crystal	case	theory	remark	result
protolytic elimination of C2H6 from Al(C2H5)Cl2 + HCl to form AlCl3 in the gas phase	-	transition-state theory with Eckart tunneling on ωB97M-V//ωB97X-D3(BJ)	this method missed its lab check on rates	decadic logarithm of the fraction of reactive collisions in the infinite-pressure limit at 100 °C -6.0; decadic logarithm of the fraction of reactive collisions in the infinite-pressure limit at 200 °C -5.6; decadic logarithm of the fraction of reactive collisions in the infinite-pressure limit at 300 °C -5.3; decadic logarithm of the fraction of reactive collisions in the infinite-pressure limit at 400 °C -5.1
the gas-phase insertion Ti(N(CH3)2)2Cl2 + SiCl2 → Ti(N(CH3)2)2(SiCl3)Cl	-	transition-state theory with Eckart tunneling on ωB97M-V//ωB97X-D3(BJ)	this method missed its lab check on rates; overstated, as the saddle lies below the reactants; may be far slower at low pressure	decadic logarithm of the fraction of reactive collisions in the infinite-pressure limit at 100 °C -2.0; decadic logarithm of the fraction of reactive collisions in the infinite-pressure limit at 200 °C -2.9; decadic logarithm of the fraction of reactive collisions in the infinite-pressure limit at 300 °C -3.5; decadic logarithm of the fraction of reactive collisions in the infinite-pressure limit at 400 °C -4.0
the gas-phase reaction WCl5 + cyclo[OSiH2OSiH2OSiH2OSiH2] → W(OSiH2OSiH2OSiH2OSiH2Cl)Cl4	second reactant: a molecular model of a siloxane ring of four Si; surface modeled: silica	transition-state theory with Eckart tunneling on ωB97M-V//ωB97X-D3(BJ) (ωB97X-V for some structures)	not checked against measurements; strong spin-orbit coupling is left out	decadic logarithm of the fraction of reactive collisions in the infinite-pressure limit at 100 °C -9.9; decadic logarithm of the fraction of reactive collisions in the infinite-pressure limit at 200 °C -9.2; decadic logarithm of the fraction of reactive collisions in the infinite-pressure limit at 300 °C -8.6; decadic logarithm of the fraction of reactive collisions in the infinite-pressure limit at 400 °C -8.2
gas-phase proton-transfer reaction ZrCl$_{4}$ + CH$_{3}$SH → Zr(CH$_{3}$S)Cl$_{3}$ + HCl	-	transition-state theory with Eckart tunneling on ωB97M-V//ωB97X-D3(BJ)	this method missed its lab check on rates	decadic logarithm of the fraction of reactive collisions in the infinite-pressure limit at 100 °C -13.0; decadic logarithm of the fraction of reactive collisions in the infinite-pressure limit at 200 °C -11.1; decadic logarithm of the fraction of reactive collisions in the infinite-pressure limit at 300 °C -9.9; decadic logarithm of the fraction of reactive collisions in the infinite-pressure limit at 400 °C -9.0
the gas-phase ligand exchange NbH3Cp2 + AlCl3 → NbH2Cp2Cl + AlHCl2	-	transition-state theory with Eckart tunneling on ωB97M-V//ωB97X-D3(BJ)	not checked against measurements; overstated, as the saddle lies below the reactants; the pair may be trapped as a complex	decadic logarithm of the fraction of reactive collisions in the infinite-pressure limit at 100 °C -8.7; decadic logarithm of the fraction of reactive collisions in the infinite-pressure limit at 200 °C -6.8; decadic logarithm of the fraction of reactive collisions in the infinite-pressure limit at 300 °C -5.9; decadic logarithm of the fraction of reactive collisions in the infinite-pressure limit at 400 °C -5.7
oxygen atom transfer between IrCl(CO)$_{3}$ and N$_{2}$O to give IrOCl(CO)$_{3}$ and N$_{2}$ in the gas phase	-	transition-state theory with Eckart tunneling on ωB97M-V//ωB97X-D3(BJ)	this method missed its lab check on rates; part of the path wasn't followed, so the barrier may be higher; a far lower saddle may exist	decadic logarithm of the fraction of reactive collisions in the infinite-pressure limit at 100 °C -30.4; decadic logarithm of the fraction of reactive collisions in the infinite-pressure limit at 200 °C -24.7; decadic logarithm of the fraction of reactive collisions in the infinite-pressure limit at 300 °C -21.0; decadic logarithm of the fraction of reactive collisions in the infinite-pressure limit at 400 °C -18.4
gas-phase oxidative addition Pt(acac)2 + HCl → PtH(acac)2Cl	acac: acetylacetonate	transition-state theory with Eckart tunneling on ωB97M-V//ωB97X-D3(BJ)	this method missed its lab check on rates; a far lower saddle may exist; may be far slower at low pressure	decadic logarithm of the fraction of reactive collisions in the infinite-pressure limit at 400 °C -25.9
gas-phase proton-transfer reaction B(CH$_{3}$)$_{3}$ + CH$_{3}$OH → B(CH$_{3}$)$_{2}$(OCH$_{3}$) + CH$_{4}$	-	transition-state theory with Eckart tunneling on ωB97M-V//ωB97X-D3(BJ)	this method missed its lab check on rates	decadic logarithm of the fraction of reactive collisions in the infinite-pressure limit at 100 °C -16.6; decadic logarithm of the fraction of reactive collisions in the infinite-pressure limit at 200 °C -14.3; decadic logarithm of the fraction of reactive collisions in the infinite-pressure limit at 300 °C -12.8; decadic logarithm of the fraction of reactive collisions in the infinite-pressure limit at 400 °C -11.6
the gas-phase protolysis Ti(NH2)CpCl2 + NH3 → Ti(NH2)2CpCl + HCl	-	transition-state theory with Eckart tunneling on ωB97M-V//ωB97X-D3(BJ)	this method missed its lab check on rates	decadic logarithm of the fraction of reactive collisions in the infinite-pressure limit at 100 °C -13.2; decadic logarithm of the fraction of reactive collisions in the infinite-pressure limit at 200 °C -11.3; decadic logarithm of the fraction of reactive collisions in the infinite-pressure limit at 300 °C -10.1; decadic logarithm of the fraction of reactive collisions in the infinite-pressure limit at 400 °C -9.3
gas-phase proton-transfer reaction Ta(CH$_{3}$)Cl$_{2}$F$_{2}$ + HF → TaCl$_{2}$F$_{3}$ + CH$_{4}$	-	transition-state theory with Eckart tunneling on ωB97M-V//ωB97X-D3(BJ)	this method missed its lab check on rates	decadic logarithm of the fraction of reactive collisions in the infinite-pressure limit at 100 °C -6.8; decadic logarithm of the fraction of reactive collisions in the infinite-pressure limit at 200 °C -6.4; decadic logarithm of the fraction of reactive collisions in the infinite-pressure limit at 300 °C -6.1; decadic logarithm of the fraction of reactive collisions in the infinite-pressure limit at 400 °C -5.8
protolysis reaction ScBr$_{3}$(g) + CH$_{3}$C(O)OH(g) → Sc(CH$_{3}$C(O)O)Br$_{2}$(g) + HBr(g)	-	transition-state theory with Eckart tunneling on ωB97M-V//ωB97X-D3(BJ)	this method missed its lab check on rates; in ωB97M-V at 300 °C it's limited by collisions, so only an upper bound; overstated, as the saddle lies below the reactants	decadic logarithm of the fraction of reactive collisions in the infinite-pressure limit at 100 °C 0.0; decadic logarithm of the fraction of reactive collisions in the infinite-pressure limit at 200 °C 0.0; decadic logarithm of the fraction of reactive collisions in the infinite-pressure limit at 300 °C 0.0; decadic logarithm of the fraction of reactive collisions in the infinite-pressure limit at 400 °C -0.2